DFT results

Sn<sub>3</sub>S<sub>2</sub>Se<sub>4</sub>, two-dimensional (2D) nanosheet
functional: PBEsol
EA: 5.27 eV

ordered Sn<sub>0.5</sub>Si<sub>0.5</sub>O<sub>2</sub>(100) slab (space group P-42<sub>1</sub>m), 8.9 Å thick layer
functional: r²SCAN+rVV10
EA: 5.29 eV